First-principles data

crystal	case	method	remark	result
a-InGaZnO (In:Ga:Zn = 2:3:1)	In atom (bonded to 5 O at 2.04 to 2.27 Å), non-defective cell, melt-quench realization 6	r2SCAN with semicore states	such values missed their lab check, which had only other elements; a learned potential made the glass	¹¹⁵In nuclear quadrupole coupling constant (C_Q) -309 MHz
Ag interstitial near the amorphous Al2O3/amorphous InGa3Zn2O8 interface	1.5 Å into amorphous InGa3Zn2O8 from interface 2, bonded to 4 O at charge +3 and to 3 O + 1 Zn at charge +1	DFT-r2SCAN	one site in one model; shallow levels aren't counted; includes a wider rearrangement of the stack; the defect moves or rebonds away from this site	stable charge state at the a-InGa3Zn2O8 VBM 3 e; thermodynamically stable charge state for EF at the a-InGa3Zn2O8 CBM 1 e
HfO2/SiO2 dielectric stack on the (001) surface of Si0.75Ge0.25 constrained in plane to the Si lattice constant	Si dangling bond (backed by two Ge and one O) with added OH (charge 0; 0.4 Å into the amorphous SiO2 from the Si0.75Ge0.25/SiO2 interface at the channel's lower face; nearest its centre are O at 0.5 Å, H at 1.0 Å and Si at 1.3 Å) in a stack	PBEsol on HSE06 geometries	atoms' shifts narrowly missed their lab check; one small model of the interface; the alloy is an ordered stand-in	initial-state Si 2p binding energy shift due to the defect, for a single atom 3.7 Å from the defect centre 0.10 eV; initial-state Si 2p binding energy shift due to the defect, for a single atom 3.9 Å from the defect centre 0.00 eV; initial-state Si 2p binding energy shift due to the defect, for a single atom 4.0 Å from the defect centre 0.11 eV; average initial-state O 1s BE shift due to the defect for 2 atoms 4.0 Å from its center 0.03 eV; initial-state O 1s binding energy shift due to the defect, for a single atom 4.1 Å from the defect centre -0.03 eV; initial-state Si 2p binding energy shift due to the defect, for a single atom 4.1 Å from the defect centre 0.04 eV
bixbyite In2O3	vacancy–Ga complex (V_In–Ga_In), In sites with 6 O ligands, mean bond length 2.19 Å, and 6 O ligands, mean bond length 2.19 Å, net spin moment 0 μB when the charge is -1 and 1 μB when it is -2, metastable geometry at charge -1	HISS	a lower electronic state was found; one charge is never the lowest (negative U); from an extrapolated curve; such values missed their lab check	relaxation energy in charge state -2, from the equilibrium geometry of charge state -1 4.35 eV
Mo(NH2)(PF3)4 on Mo/N-terminated β-Mo2N(001)	-	rev-vdW-DF2	some starts fell apart, so it may be short-lived	net adsorbate charge (Bader partitioning of the electron density) -1.31 e; ΔWF on adsorption, 1.62 nm² per adsorbate 0.77 eV; highest unscaled harmonic adsorbate frequency ω_max 3430 cm-1
RhF6* → RhF5* + F* on Rh-precovered Al/Rh-terminated RhAl(110) (15.8 Rh/nm²)	slab cell with a surface area of 1.01 nm²	RPBE//rev-vdW-DF2	the surface itself rearranges	TS energy vs. gas-phase reactant -2.50 eV
vacuum-separated HfO2 (001) slab containing 6 cation layers and constructed from the monoclinic structure (space group P21/c)	2 × 1 lateral supercell, no passivation, La_Hf ×1 and F_O ×1 per 53 Å² cell, dopants in the mid-slab layers	r2SCAN on r2SCAN+rVV10 geometries	not checked against measurements	La incorporation energy from hexagonal La2O3 and HF with monoclinic HfO2 and H2O formed 0.178 eV per La; magnitude of the dopant-induced change in the vacuum potential step across the slab 0.35 eV
bond scission in SiH3CH3* to give CH3* and SiH3* on Si-terminated Mo3Si(110) with a pre-existing Br adlayer of 7.4 atoms per nm²	slab cell with a surface area of 1.35 nm²	RPBE//rev-vdW-DF2	it binds differently on the clean surface; the top lies below the separated reactants or products	ETS(covered) − ETS(clean), both relative to the gas phase 2.21 eV
amorphous gallium-zinc oxide (1:1 Ga:Zn)	Ga atom (bonded to 6 O; 3.89 Å from the defect) at interstitial H (charge -1; as H on metal; nearest metals Zn at 1.7 Å, Zn at 1.7 Å, Ga at 3.1 Å, Ga at 3.2 Å and Ga at 3.4 Å)	HSE06 on r2SCAN geometries	such values missed their lab check; a learned potential made the glass; usually not the lowest form at this charge	⁷¹Ga NMR quadrupolar coupling parameter C_Q 15.6 MHz
amorphous Ga-Zn oxide (Ga:Zn = 2:1)	O atom (bonded to 2 Ga and 1 Zn; 2.60 Å from the defect) at an O vacancy with one H 3.6 Å away (charge -1; as H on metal; the missing O was bonded to 2 Ga and 1 Zn; the metals nearest to the vacant site are Ga at 1.5 Å, Ga at 1.6 Å, Zn at 2.1 Å, Ga at 3.2 Å and Ga at 3.2 Å)	DFT-r2SCAN	not checked against measurements; a learned potential made the glass; metals trap two of the electrons; includes a lasting rearrangement of the glass; without the cell's charged background, about 0.2 eV higher per unit of positive charge; with the core hole its sign may differ	initial-state contribution to the O 1s binding energy shift from the average over O atoms in the defect-free film 0.14 eV; initial-state O 1s core-level binding energy shift relative to the same atom in the defect-free structure 0.29 eV
Au(111) with its terrace covered by 0.9 F per nm²	etch step *AuF + *F → AuF2(g) (the Au is an adatom, and takes F from the terrace), 1.16 nm² slab cell	r2SCAN+rVV10	-	change in zero-point energy from initial state to transition state -0.01 eV
reaction Ir(C2H4)2(Cp)* + O* → Ir(cyclo[CCHCHCHCH])(C2H4)2* + OH* on Ir(100)	-	optB88-vdW//rev-vdW-DF2	the same calculation in rev-vdW-DF2 missed its lab check; a lower minimum lies just before the saddle; DFT didn't follow the whole path	ΔE‡ from the separately adsorbed reactants 0.23 eV